monoclinic HfO₂(1̄11) hydroxylated to 2.3 bridged and 2.3 terminal OH groups/nm², surface Hf atom (bonded to 6 O, and to O of the adsorbate; 1.5 Å below the adsorbate-free surface's top heavy atom; one of 2 alike) beside intact adsorbed Hf(OiPr)4, surface concentration Γ = 0.57 nm⁻²
functional: r2SCAN on r2SCAN+rVV10 geometries
Bader atomic charge q(Hf) in the electronic ground state: 2.67 e
Bader charge of Hf with the core hole (hole charge included): 2.82 e